Calculated properties

## rhombohedral Ga<sub>5</sub>As<sub>4</sub>Sb [R3m]
GGA-PBEsol results
V/N: 24 Å3/atom